DFT (PBEsol) predicts that substitutional Sn on the Al site in D019 Al3Y (1 in 18) has a substitution energy of 0.00 eV.